Within DD-PBE0 on HSE06 geometries, B on Ga's site next to Fe on Ga's site in wurtzite GaN in P63mc (charge 0, spin 5/2, about C1 symmetry, nucleus: Ga with 4 N at 1.95 to 1.96 Å, 3.22 Å from the atom with the most spin) is found to have a ⁶⁹Ga quadrupole coupling constant of -2.13 MHz and a Voronoi spin population of the atom of 0.010 electrons.